Computed values

According to r²SCAN, with a whole hole, Cs3KNa2Y2(O2)F10 in C2/c (element: O, hole: whole) has a first inflection of the O K edge with a whole hole of 531.6 eV, a first peak of the O K edge with a whole hole of 531.9 eV, a cross-section at the first peak of the O K edge with a whole hole of 4.349 Mb and a tallest peak of the O K edge with a whole hole of 531.9 eV.
According to r²SCANh, Mg3CdZn4Si6As12S2 in R3 has a net magnetic moment of 0.0 μB/atom.
According to DFT-HSE06, Y4Si3H4Br4F10 in P-1 has a calculated band gap of 3.1 eV.
According to DFT-HSE06, Mg6GeO8 in Fm-3m has a calculated least direct gap of 6.18 eV.